r2SCAN run on cubic Fe2MnSi in #225 finished: ΔE_f = -0.18 eV/atom
PBE run on tetragonal Y2Zn2In in #127 finished: cell volume per atom = 23.0 Å³/atom